First-principles data

[an optimally tuned hybrid (PBE-based, with a spin-orbit correction)] Be4N4Sr3Te (I4/mcm): theoretical Eg,dir − Eg,fund (OT hybrid functional) = 0.07 eV